{"compound": "F8 In1 Li2 Ni1", "space_group": "Cmmm", "method": "HSE06", "volume [Å³/atom]": 11}
{"compound": "Ag1 Cu4 Ni1 Sn2", "space_group": "Pm", "method": "SevenNet-0 (machine-learned potential)", "volume [Å³/atom]": 15}